{"formula": "TaAsCl", "sg": "P6̄m2, No. 187", "case": "substitutional S on the Cl site, 1 in 8", "xc": "PET-OMat-S (machine-learned potential)", "remark": "doubtful: it includes the strain energy of another functional's geometry", "ΔE_sub [eV]": -0.78}
{"formula": "ordered W₀.₅Mo₀.₅S₀.₅Se₁.₅", "sg": "Cm, No. 8", "case": "ultrathin sheet, 2 layers", "xc": "r²SCAN+rVV10", "hole effective mass (harmonic mean over directions) [mₑ]": 1.147}
{"formula": "B1 scandium nitride", "case": "(1 1 0) slab, 9.6 Å film", "xc": "BLYP", "electron affinity [eV]": 2.62}
{"formula": "RuFe", "case": "(110) film, about 8 Å thick, with Os for the outermost Ru", "xc": "DFT-PBE", "DOS near E_F (about ±0.2 eV) [states/eV per atom]": 1.305, "spin polarization P close to the Fermi level [%]": -28.40, "largest on-site spin moment [μ_B]": 2.679}